ZnAl2Te2Se2 (011) surface (space group C2) | r2SCAN+rVV10 | surface energy 0.63 J/m2
LiHg30CmSe8S24 (space group Cm) | r2SCAN+rVV10 | calculated band gap 0.08 eV
HgIn2SnS6 (211) surface (space group I41/amd) | r2SCAN | surface energy 0.36 J/m2
Re10OsC3N2 (space group P-6m2) | r2SCAN | net moment 0.00 μB/atom
K3Ti8Sb6Te4 (space group R-3m) | r2SCAN+rVV10 | volume 26.5 Å³/atom
Ca3SnSe4 (110) surface (space group Pm-3m) | r2SCAN+rVV10 | surface energy 0.67 J/m2
Cu2HgGeSe2S2 (space group C2) | r2SCAN | calculated band gap 0.00 eV
NbRuSi2 (space group Immm) | r2SCAN | shear modulus 117 GPa | Young's modulus 298 GPa
WSb2O6 (space group P21) | r2SCANh | net moment 0.00 μB/atom
Ba8Cu6I2O15 (space group Fm-3m) | r2SCAN+U | bulk modulus 93 GPa
CaBe2N2 (space group I4/mcm) | HSE06 | calculated band gap 3.68 eV
GeB31CN31 (11-20) surface (space group R3m) | r2SCAN | surface energy 2.78 J/m2
CsTi9In2Bi5 (space group Amm2) | r2SCAN+rVV10 | volume 24.7 Å³/atom
FeNi3 (space group Cmmm) | r2SCAN | energy of formation -0.06 eV/atom
SrZrN2 (space group P4/nmm) | r2SCAN | shear modulus 43 GPa | Young's modulus 115 GPa
V4Mo3Tc (space group I4/mmm) | r2SCAN, from the elastic constants | longitudinal sound speed of a polycrystal 6.49 km/s | shear sound speed of a polycrystal 3.20 km/s | Debye temperature from the elastic constants 437 K